We ran r2SCAN shifted to the HSE06 gap on Na2DyYS4 (space group P2/m) (remark: 4f levels left out) and found that its photon energy at which the direct absorption coefficient reaches 1 μm⁻¹ is 4.03 eV, its calculated offset of the absorption onset above the band gap is 0.80 eV, its photon energy at which the direct absorption coefficient reaches 10 μm⁻¹ is 4.08 eV, its direct contribution to the absorption coefficient at 589 nm is 0.00 per μm and its maximum theoretical PV efficiency for a 0.5-micrometer-thick absorber (direct absorption only) is 0.0 %.